Computed values

At the linear response in PBEsol level, OsAl [Pm-3m] shows a total EPC strength of 0.44.

According to linear response in r²SCAN, Li2AlB2 [R-3m, No. 166] has a total EPC strength of 0.80.